DFT results

With LDA, we obtain for KTaO3 in Pm-3m (started as P4mm) a relative total energy (Pm-3m phase taken as zero) of 0.00 meV atom⁻¹, a Poisson's ratio from the Hill-averaged bulk and shear moduli of 0.245, a polycrystalline longitudinal sound velocity of 7.453 km/s, a speed of sound (shear waves, polycrystal) of 4.329 km/s and a θ_D^el of 618.2 K. Measurements on it find a Poisson's ratio of 0.27 and a Debye temperature of 594 K (cubic perovskite, from elastic constants).